Computed values

When LiClF2 (P63/mmc) is calculated with DFT-HSE06, the heat of formation is -1.62 eV atom⁻¹. When CuInGa4O8 (F-43m) is calculated with MACE-MPA-0 (machine-learned potential), the heat of formation is -1.74 eV atom⁻¹.